Simulation summary

BaZr3O4F6 in Fm-3m, cubic by r²SCAN shifted to the HSE06 gap -> refractive index at long wavelengths 1.85, electronic permittivity 3.42, refractive index at 589 nm 1.87, Abbe number 55, onset of direct absorption at 1 per μm 6.80 eV, computed onset above band gap 0.63 eV
ordered Cs0.5K0.5TlCl4 in I-4, tetragonal by r²SCAN+rVV10 shifted to the HSE06 gap -> refractive index at long wavelengths 1.76, electronic permittivity 3.08, refractive index at 589 nm 1.81, birefringence at long wavelengths 0.021, birefringence at 589 nm 0.023, Abbe number 20
CsNiHfS3 in P-1 by r²SCAN shifted to the HSE06 gap -> refractive index at long wavelengths 2.59, electronic permittivity 6.69, refractive index at 589 nm 2.48, birefringence at long wavelengths 0.612, birefringence at 589 nm 1.029, onset of direct absorption at 1 per μm 1.57 eV
Tl2VI4Cl2 in C2/m, monoclinic by r²SCAN+U+rVV10 shifted to the HSE06 gap -> refractive index at long wavelengths 2.67, electronic permittivity 7.12, refractive index at 589 nm 2.33, birefringence at long wavelengths 0.230, birefringence at 589 nm 0.217, onset of direct absorption at 1 per μm 1.34 eV
Rb3TlTh2S6 in C2/m, monoclinic by r²SCAN+rVV10 shifted to the HSE06 gap -> refractive index at long wavelengths 2.23, electronic permittivity 4.99, refractive index at 589 nm 2.37, birefringence at long wavelengths 0.172, birefringence at 589 nm 0.241, onset of direct absorption at 1 per μm 3.00 eV
InPS4 in C2/m, monoclinic by r²SCAN+rVV10 shifted to the HSE06 gap -> refractive index at long wavelengths 2.44, electronic permittivity 5.96, refractive index at 589 nm 2.60, birefringence at long wavelengths 0.205, birefringence at 589 nm 0.259, onset of direct absorption at 1 per μm 2.74 eV [experimental value: InPS4 (I-4): refractive index = 2.3784 (at 577 nm, in the basal plane)]
Ba3CrTa2O9 in C2/m, monoclinic by r²SCAN+U shifted to the HSE06 gap -> refractive index at long wavelengths 2.11, electronic permittivity 4.46, refractive index at 589 nm 2.17, birefringence at long wavelengths 0.030, birefringence at 589 nm 0.038, onset of direct absorption at 1 per μm 3.43 eV
SnTeSe in C2/m, monoclinic by r²SCAN+rVV10 shifted to the HSE06 gap -> refractive index at long wavelengths 3.82, electronic permittivity 14.6, refractive index at 589 nm 3.83, birefringence at long wavelengths 0.360, birefringence at 589 nm 0.689, onset of direct absorption at 1 per μm 0.71 eV
C16H12N4S2 in P-1, triclinic by r²SCAN+rVV10 shifted to the HSE06 gap -> refractive index at long wavelengths 2.02, electronic permittivity 4.06, refractive index at 589 nm 2.17, birefringence at long wavelengths 0.578, birefringence at 589 nm 0.747, onset of direct absorption at 1 per μm 2.84 eV
YAtBr2 in C2/m by r²SCAN shifted to the HSE06 gap + SOC -> refractive index at long wavelengths 2.01, electronic permittivity 4.04, refractive index at 589 nm 2.10, birefringence at long wavelengths 0.123, birefringence at 589 nm 0.163, Abbe number 14
SnSe5 in C2/m, monoclinic by r²SCAN+rVV10 shifted to the HSE06 gap -> refractive index at long wavelengths 4.04, electronic permittivity 16.3, refractive index at 589 nm 5.66, birefringence at long wavelengths 0.488, birefringence at 589 nm 0.976, onset of direct absorption at 1 per μm 1.54 eV
FrCoF4 in P-1 by r²SCAN+U shifted to the HSE06 gap -> refractive index at long wavelengths 1.57, electronic permittivity 2.45, refractive index at 589 nm 1.59, birefringence at long wavelengths 0.079, birefringence at 589 nm 0.089, Abbe number 36
Y3ScO6 in R-3, rhombohedral by r²SCAN shifted to the HSE06 gap -> refractive index at long wavelengths 1.91, electronic permittivity 3.65, refractive index at 589 nm 1.94, birefringence at long wavelengths 0.007, birefringence at 589 nm 0.007, Abbe number 44
Mn3(AsO4)2 in P21/c, monoclinic by r²SCAN+U shifted to the HSE06 gap -> refractive index at long wavelengths 1.79, electronic permittivity 3.22, refractive index at 589 nm 1.82, birefringence at long wavelengths 0.022, birefringence at 589 nm 0.023, Abbe number 37
Ca4PbS5 in C2/m by r²SCAN shifted to the HSE06 gap -> refractive index at long wavelengths 2.32, electronic permittivity 5.40, refractive index at 589 nm 2.44, birefringence at long wavelengths 0.017, birefringence at 589 nm 0.020, Abbe number 16
K3YV2O8 in P-3m1, trigonal by r²SCAN shifted to the HSE06 gap -> refractive index at long wavelengths 1.82, electronic permittivity 3.31, refractive index at 589 nm 1.86, birefringence at long wavelengths 0.072, birefringence at 589 nm 0.077, Abbe number 29
K3GdSb2O6 in P-3m1, trigonal by r²SCAN shifted to the HSE06 gap -> refractive index at long wavelengths 1.86, electronic permittivity 3.47, refractive index at 589 nm 1.92, birefringence at long wavelengths 0.075, birefringence at 589 nm 0.094, Abbe number 21
Rb3LiPa3S8 in R-3m by r²SCAN+rVV10 shifted to the HSE06 gap -> refractive index at long wavelengths 2.21, electronic permittivity 4.87, refractive index at 589 nm 1.93, birefringence at long wavelengths 0.255, birefringence at 589 nm 0.094, onset of direct absorption at 1 per μm 1.79 eV
SrAg2ZnF8 in P-1 by r²SCAN shifted to the HSE06 gap -> refractive index at long wavelengths 1.69, electronic permittivity 2.87, refractive index at 589 nm 1.77, birefringence at long wavelengths 0.246, birefringence at 589 nm 0.331, Abbe number 8.0
CsBiBeS3 in P21/m, monoclinic by r²SCAN+rVV10 shifted to the HSE06 gap -> refractive index at long wavelengths 2.41, electronic permittivity 5.83, refractive index at 589 nm 2.59, birefringence at long wavelengths 0.235, birefringence at 589 nm 0.315, Abbe number 9.8
Rb2MgO2 in Ibam, orthorhombic by r²SCAN shifted to the HSE06 gap -> refractive index at long wavelengths 1.69, electronic permittivity 2.86, refractive index at 589 nm 1.72, birefringence at long wavelengths 0.016, birefringence at 589 nm 0.018, Abbe number 34
PbMo(BO3)2 in R-3, rhombohedral by r²SCAN+U shifted to the HSE06 gap -> refractive index at long wavelengths 2.13, electronic permittivity 4.52, refractive index at 589 nm 2.17, birefringence at long wavelengths 0.114, birefringence at 589 nm 0.087, onset of direct absorption at 1 per μm 1.79 eV
NaLaSe2 in R-3m by r²SCAN+rVV10 shifted to the HSE06 gap -> refractive index at long wavelengths 2.35, electronic permittivity 5.51, refractive index at 589 nm 2.51, birefringence at long wavelengths 0.125, birefringence at 589 nm 0.156, Abbe number 10
CsSnAsBr6 in P312 by r²SCAN+rVV10 shifted to the HSE06 gap -> refractive index at long wavelengths 2.07, electronic permittivity 4.30, refractive index at 589 nm 2.20, birefringence at long wavelengths 0.040, birefringence at 589 nm 0.054, Abbe number 11